First-principles data

Within HSE06 (partly with r2SCAN force constants) + T-matrix and Boltzmann transport, Y_{B} in BN [F-43m, #216] (charge state q = 0) (remark: the same calculation in r2SCAN missed its lab check; from a small supercell, whose images affect the defect strongly) is found to have a defect density required to reduce the lattice thermal conductivity by 10% at 300 K of 2.4e+18 per cm³ and a defect density required to reduce the lattice thermal conductivity by 50% at 300 K of 3.8e+19 per cm³. Within rev-vdW-DF2, gaseous Mo2(O2CCF3)4 in the saturated vapor over solid Mo2(O2CCF3)4 (molecular crystal, space group P-1, 1 formula unit per primitive cell) (remark: this method missed its lab check on differences between like compounds; melting and decomposition are ignored; this method overstates metal-organics' vapor pressures, on average over tenfold; a very soft mode may overstate the entropy and pressure; this functional's sublimation energies depend on the pseudopotentials) is found to have a molar fraction at a saturation vapour pressure of 1 Torr of 1. The step along [010] on the Al-terminated (100) surface of intermetallic RuAl [Pm-3m, #221] (stepped (301) surface, 8.9 Å terraces separated by unreconstructed monolayer-high steps, edge termination favored by PBEsol at the middle of the chemical potential range, least coordinated site Al with 6 neighbors, 0.5 Al atoms per period above the bulk-plus-terrace count) was studied in LDA on rescaled PBEsol geometries (remark: such dipoles came out smaller than the few measured ones), where its dipole moment per step-edge period μ_step (positive for a work function decrease) equals -0.429 D. wurtzite AlN with Gd on 16.7% of the cation sites ((0001) film at 0% biaxial strain, one quasi-random Al40Gd8N48 cell) was studied in r2SCAN+rVV10, where its V/N_cation equals 23.03 Å³, its c/a lattice parameter ratio equals 1.582, its ū (cell-averaged internal parameter) equals 0.3852 and its in-plane film stress, averaged over the two in-plane directions (tensile > 0) equals 0.0 GPa. Within r2SCAN+rVV10, the rock-salt phase of Al0.75Sc0.25N containing 2.08 at.% Zn (cation basis) and 2.08 at.% O (anion basis) (fully relaxed, single Al35Sc12ZnN47O SQS) is found to have an effective coordination number of aluminum of 5.9, a mean bond distance of Al to its bonded neighbours of 2.054 angstrom, an effective coordination number of scandium of 5.9, a mean bond distance of Sc to its bonded neighbours of 2.151 angstrom, an effective coordination number of zinc of 5.8 and a mean bond distance of Zn to its bonded neighbours of 2.141 angstrom. the reaction Ti(CH3)* → Ti(CH2)* + H* on Si-terminated TiSi(210) (axes b < c < a) was studied in RPBE//rev-vdW-DF2 (remark: this method puts whole depositions too far uphill), where its reaction energy at infinite separation of the adsorbed species equals 0.64 eV. Within r2SCAN-D4//ωB97X-D3(BJ), the electron-induced loss of a singly charged fluorine cation from gas-phase InHFCl leaving neutral InHCl and 2 free electrons (remark: not checked against measurements) is found to have a thermochemical threshold at 0 K of 22.25 eV. the gas-phase dissociation Ta(NtBu)F → TaF + NtBu was studied in r2SCAN-D4//ωB97X-D3(BJ) (remark: not checked against measurements), where its bond dissociation energy (BDE) at 0 K equals 6.09 eV. an N dangling bond (backed by two Si) with added H near the interface of Si3N4 on Si(001) (0.6 Å into the amorphous Si3N4 from interface 2) was studied in DFT-r2SCAN (remark: one site in one model; shallow levels aren't counted; a lower structure may be missing), where its equilibrium charge state for any Fermi level position in the Si gap equals 0.00 e. breakdown of Rh(CH2CHCH2)(CO) already adsorbed on rhodium (211) into Rh(CO)* and CH2CHCH2* was studied in harmonic transition-state theory on rev-vdW-DF2 (remark: this method missed its lab check on barriers; no saddle, and the path may rise further), where its log10(kf/s⁻¹) at 200 °C equals 11.9, its log10(kf/s⁻¹) at 300 °C equals 12.0, its log10(kf/s⁻¹) at 400 °C equals 12.1 and its log10 kb (s⁻¹ per site, unit coverages) at 300 °C equals 10.6. Within ωB97M-V//ωB97X-D3(BJ), the gas-phase conversion of TaI5 to Ta(SiH3)I4 via silylation by Si2H6 with release of SiH3I (remark: not checked against measurements) is found to have a ΔrH(298 K) of 12.9 kJ mol⁻¹, a ΔG of reaction at 100 °C and 1 bar of 6.9 kJ mol⁻¹, a ΔG of reaction at 200 °C and 1 bar of 5.2 kJ mol⁻¹, a ΔG of reaction at 300 °C and 1 bar of 3.5 kJ mol⁻¹ and a ΔG of reaction at 400 °C and 1 bar of 1.9 kJ mol⁻¹. Within DFT-HSE06, B_{Si}-Si_{i} in Si (charge 0, spin 1/2, about Cs symmetry, nucleus: Si with 4 Si at 2.35 to 2.36 Å, 5.61 Å from the atom with the most spin, mean of 2 alike) (remark: this charge is never the stable one; the isotropic part lacks core polarization) is found to have an isotropic ²⁹Si hyperfine parameter A_iso of -22.9 MHz and a ²⁹Si anisotropic hyperfine parameter b (with A∥ = a + 2b) of -2.27 MHz. Within r2SCAN-D4//ωB97X-D3(BJ), the gas-phase electron-impact dissociative ionization Co(NH2)2 + e⁻ → NH2⁺ + Co(NH2) + 2e⁻ (remark: not checked against measurements) is found to have a thermochemical threshold at 0 K of 14.53 eV. The reaction O-H* + SiMe3(NMe2) + H2O → O-SiMe3* + HNMe2 + H2O (first ligand exchange) on α-cristobalite SiO2(101) with 4.9 single silanols per nm² (1.63 nm² cell) was studied in rev-vdW-DF2//r2SCAN+rVV10 (remark: r2SCAN+rVV10 missed its lab check on barriers; a lower path may exist), where its activation energy referenced to an intermediate equals 0.66 eV, its ΔE‡ measured from the infinitely separated reactants equals -1.01 eV, its barrier for the back reaction of the adsorbed products equals 0.85 eV and its overall energy barrier including desorption (largest rise from any state to a later one) equals 0.95 eV. Within ωB97X-D3(BJ), gaseous SiF2Cl⁻ (singlet, anion of: chlorodifluorosilyl radical) is found to have a distance from central Si to ligand F of 1.663 angstrom, a distance between the silicon and chlorine atoms of 2.248 angstrom, a Cl–Si–F interatomic angle of 96 deg and a bond angle ∠(F–Si–F) of 97 deg. Within ωB97M-V//ωB97X-D3(BJ), F loss from TaF4(OH)⁺ to give TaF3(OH)⁺ in the gas phase (remark: not checked against measurements) is found to have a dissociation energy D_0 of 1.47 eV. Within r2SCAN+rVV10, parallel-stacked 3-layer MoS2 with an AbA BcB AbA sequence (stacking written from the bottom layer up, anion sites capitalized, field D/ε0 applied normal to the layers, positive toward the top, no relaxation in the field, top vacuum referenced to bottom vacuum after subtracting the applied potential ramp) (remark: not checked against measurements) is found to have an electrostatic potential jump at a displacement field of -2 V/nm of -3079.4 mV, an electrostatic potential jump at a displacement field of -1 V/nm of -1539.5 mV, an electrostatic potential jump at a displacement field of -0.4 V/nm of -615.8 mV, an electrostatic potential jump at a displacement field of 0 V/nm of 0.0 mV, an electrostatic potential jump at a displacement field of 0.4 V/nm of 615.8 mV and an electrostatic potential jump at a displacement field of 1 V/nm of 1539.5 mV. Within r2SCAN+rVV10, the reaction MoO2Cl2 → MoO2Cl* + Cl* (dissociative adsorption) on clean GaN(10-10) (in-plane supercell area 0.99 nm²) (remark: the saddle covers only a later part of the step; the saddle may be that of another motion) is found to have a ZPE correction to Ea (initial state of the path as reference) of -0.01 eV and a ZPE contribution to the saddle-point energy relative to the separated reactants of 0.02 eV. breakdown of CCC(C)CCHCO already adsorbed on ruthenium (10-11) into CHCC(C)CC* and CO* was studied in RPBE//rev-vdW-DF2 (remark: not checked against measurements), where its reaction energy at infinite separation of the adsorbed species equals -0.96 eV. CH3C(CH3)NC(CH3)NC(CH2)CH2* → CH3C(CH2)NC(CH3)NC(CH2)CH2* + H* on Cu(111) was studied in r2SCAN+rVV10//rev-vdW-DF2 (remark: the same calculation in rev-vdW-DF2 missed its lab check), where its activation energy from the adsorbed reactant equals 0.59 eV. Within ωB97X-D3(BJ), gaseous Hf(CH2SiH2CH2SiH2CH3)(CH3O)(MeCp)2 is found to have a μ_tot of 2.78 D. a-In-Ga-O (In:Ga = 1:5) containing an H_i defect was studied in HSE06 (relaxed in HSE06) (remark: a learned potential made the glass; not checked against measurements; some of its traps are shallow in r2SCAN, and may ionise in a larger cell), where its site-to-site standard deviation of the energy difference between the OH configuration with two adjacent trapped electrons and the hydride configuration (q = -1) equals 0.30 eV. The 12 O atoms (those within 4 Å of the defect) at an O vacancy (charge +2; the missing O was bonded to 2 In and 1 Zn; nearest metals In at 2.2 Å, Ga at 2.4 Å, Zn at 2.7 Å, Ga at 3.0 Å and In at 3.0 Å) in amorphous-phase InGaZnO4 was studied in DFT-r2SCAN (remark: not checked against measurements; a learned potential made the glass; without the cell's charged background, about 0.2 eV higher per unit of positive charge), where its average initial-state O 1s core-level binding energy shift relative to the same atoms in the defect-free structure equals -0.15 eV. Si3Ge in the P-4m2 structure with 4.17% In occupancy of the Si sublattice (1.5×10²¹ cm⁻³) (ordered alloy, periodic array of neutral dopants, site beside 2 Si and 2 Ge, at the undoped r2SCAN lattice, site symmetry mm2, no spin-orbit coupling) was studied in LAK on r2SCAN geometries (remark: the same calculation in HSE06 missed its lab check; another form is close in energy, and other methods may prefer it), where its hole optical effective mass along c from the rigid bands of the pristine host at equal carrier density equals 0.390 m0 and its optical effective mass perpendicular to the c axis of the undoped host in the rigid-band approximation at the same hole concentration equals 0.388 m0.